Task: estimate the GGA-PBEsol result for orthorhombic TiSi₂O₆ (space group C222, orthorhombic) (under biaxial strain of -0.75% in the (001) plane).
Answer: unit-cell parameter a 5.117 Å, unit-cell edge length b 9.363 Å, unit-cell edge length c 5.880 Å, mass per unit volume 2.358 g cm⁻³, ⟨d_NN⟩ 1.641 Å and d_min(Ti–first shell) 1.799 Å